First-principles data

Sn3HfS3Se5 (space group P3m1, trigonal), point defect Sb_S (site 3 of 3), 1 in every 9 substituted by r2SCAN+D3(BJ) (remark: doubtful: it includes the strain energy of another functional's geometry) => substitution energy 2.19 eV
In3Sc5N8 (space group P2/m, monoclinic), neutral point defect V_In (site 2 of 2), 32-atom host supercell by HSE06 => theoretical maximum gap around the Fermi energy 1.815 eV, theoretical gap between the highest occupied and lowest unoccupied levels 0.000 eV
Ga2TeSe2 (space group P1, triclinic) by HSE06 => density ρ 5.085 g/cm^3, mean distance to the closest neighbouring atom 2.432 Å, lattice parameter along the a axis 6.906 Å, b-axis lattice constant 6.941 Å, length of lattice vector c 6.943 Å, mean separation ⟨d⟩ between selenium and its 2 closest neighbors 2.414 Å
Ba3Ge2Te6 (space group I4/mmm), neutral Ba interstitial, 33-atom cell by r2SCAN (remark: doubtful: the average over energy may be far from the value at the Fermi level itself, and can even change the other way) => density of states within about 0.4 eV of the Fermi energy 0.215 states/eV per atom
In3Sc2Ca (space group P4/mmm, tetragonal) by r2SCAN => atomic volume 24.2 A^3/atom
BaNiGe (space group Pnma), Sb substituting for Ge, 1 in 8 by optB88-vdW => density of states within about 0.4 eV of the Fermi energy 0.607 states/eV per atom
CaFAt (space group P4/nmm, tetragonal), two-dimensional crystal, 1 ML by HSEsol => theoretical Eg (direct) 4.438 eV
CaTi2In4 (space group I4/mmm) by SCAN+rVV10 => atomic volume 21.7 A^3/atom